According to DFT-r2SCAN, substitutional Ir on the Zr site in monoclinic zirconium(IV) oxide in #14 (net spin 4 μB at charge +3 and 3 μB at charge +2) (remark: the spin is unsure; one charge would lose its carrier to a band; the host itself traps this carrier about as well; this method missed its lab check) has a triple donor level (3+/2+) above E_v of -0.31 eV and a triple donor level (3+/2+) below E_c of 4.46 eV.
According to DD-r2SCAN, interstitial H next to interstitial O in monoclinic HfO2 in P21/c (net spin 1 μB at charge +2 and 0 μB at charge +1, in a metastable form at charge +1) (remark: the pair isn't bound at some charges; one charge is only metastable) has a double donor level (2+/+) above E_v of 1.26 eV and a double donor level (2+/+) below E_c of 5.32 eV.
According to DFT-HSE06, substitutional Sn on the Hf site in zircon-type hafnium(IV) silicate (net spin 1 μB at charge -1 and 0 μB at charge -2) (remark: one charge is never the lowest (negative U)) has a double acceptor level (-/2-) above E_v of 5.05 eV and a double acceptor level (-/2-) below E_c of 2.19 eV.
At the DFT-HSE06 level, substitutional C on the O site paired with substitutional Ge on the Al site in alpha-aluminum(III) oxide in #167 (in its lowest form at each charge) (remark: not checked against measurements) shows an acceptor level (0/-) above E_v of 4.43 eV, a shift per unit pressure of the (0/-1) defect level measured from the valence band edge, E_T − E_V of 13 meV/GPa and a pressure coefficient of E_C − ε(0/-1) of 38 meV/GPa.
At the r2SCAN with HSE06 band edges level, an O interstitial defect in ZnSe (zinc monoselenide) (remark: a lower state may be missing; the host's gap may be too narrow) shows a donor level (+/0) above E_v of 0.18 eV and a donor level (+/0) below E_c of 2.24 eV.
According to DD-r2SCAN, a P-vacancy complex in Ge (germanium) (net spin 1 μB at charge 0 and 0 μB at charge -1) (remark: the spin is unsure; depends on the cell's size) has an acceptor level (0/-) above E_v of 0.16 eV and an acceptor level (0/-) below E_c of 0.54 eV.
At the DFT-HSE06 level, Pt on Y's site in YAl3N4 in Cm (an ordered alloy) (remark: spin-orbit coupling matters here, and is left out; less sure for a partly filled d or f shell; a charge may not be stable; the host's gap may be too narrow) shows a triple acceptor level (2-/3-) above E_v of 3.67 eV and a triple acceptor level (2-/3-) below E_c of 0.06 eV.
At the r2SCAN+rVV10 with spin–orbit coupling level, Co on Mo's site beside a vacancy of Te in free-standing monolayer 2H-MoTe2 (remark: such values missed their lab check) shows a double donor level (2+/+) above E_v of -0.57 eV, a double donor level (2+/+) below E_c of 1.61 eV, a (+2/+1) charge transition level relative to the vacuum level of -5.52 eV, a donor level (+/0) above E_v of -0.16 eV, a donor level (+/0) below E_c of 1.20 eV and a (+1/0) charge transition level relative to the vacuum level of -5.10 eV.
At the DFT-HSE06 level, substitutional Zr on the Si site paired with interstitial O in quartz (silicon(IV) oxide) in #154 (net spin 1 μB at charge +1 and 0 μB at charge 0) (remark: it has rearranged away from the named sites) shows a donor level (+/0) above E_v of 1.63 eV and a donor level (+/0) below E_c of 6.19 eV.
According to DFT-HSE06, C on O's site in hexagonal La2O3 in P-3m1 (net spin 1 μB at charge -1 and 0 μB at charge -2) has a double acceptor level (-/2-) above E_v of 3.62 eV and a double acceptor level (-/2-) below E_c of 1.62 eV.
According to DFT-HSE06, substitutional As on the O site in Zn2SnO4 (dizinc stannate) in #91 (on the 8d site with 3 Zn + 1 Sn neighbours at a mean 2.04 Å) (remark: a lower state may be missing; the host's gap may be too narrow; not checked against measurements) has a donor level (+/0) above E_v of 2.33 eV, a donor level (+/0) below E_c of 0.98 eV, an acceptor level (0/-) above E_v of 2.91 eV and an acceptor level (0/-) below E_c of 0.40 eV.
According to DD-RSH-CAM, an Ag interstitial defect in ordered Mg0.5Zn0.5Se in #115 (an ordered alloy) (remark: a lower state may be missing; less sure for a partly filled d or f shell; this method missed its lab check) has a transition level (+/-) above E_v of 3.53 eV and a transition level (+/-) below E_c of 0.23 eV.
At the DFT-HSE06 level, interstitial N in ZrSiO4 in I41/amd (remark: a lower state may be missing; the guest may have taken a host atom's site; the host's gap may be too narrow; this method missed its lab check) shows a transition level (-/3-) above E_v of 4.45 eV and a transition level (-/3-) below E_c of 2.01 eV.
According to DD-RSH-CAM, substitutional Al on the Ge site in argutite (germanium(IV) oxide) (remark: a charge may not be stable; the host's gap may be too wide; this method missed its lab check) has a donor level (+/0) above E_v of 1.24 eV and a donor level (+/0) below E_c of 3.95 eV.
At the DD-RSH-CAM level, a H interstitial defect in stibnite diantimony trisulfide in #62 (remark: a lower state may be missing; this method missed its lab check) shows a transition level (+/-) above E_v of 1.33 eV and a transition level (+/-) below E_c of 0.49 eV.
At the r2SCAN+rVV10 on r2SCAN geometries level, interstitial Ni in amorphous La2Hf2O7 (mean over cells' lowest sites) (remark: not checked against measurements; a learned potential made the glass) shows a triple donor level (3+/2+) above E_v of 0.61 eV, a double donor level (2+/+) above E_v of 1.90 eV, a donor level (+/0) above E_v of 2.66 eV and an acceptor level (0/-) above E_v of 3.61 eV.